Ca4 S3 (R-3m) | DFT (PBEsol) | elastic modulus C33: 87.39 GPa | elastic modulus C44: 22.32 GPa | VRH Poisson's ratio: 0.256 | aggregate compressional wave velocity V_P: 5.830 km s⁻¹ | polycrystalline transverse sound velocity: 3.338 km s⁻¹ | Debye temperature from elastic constants: 376.9 K
TaAs (tantalum monoarsenide) (Fm-3m) | AM05+SOC | mean atomic volume: 18 Å³/atom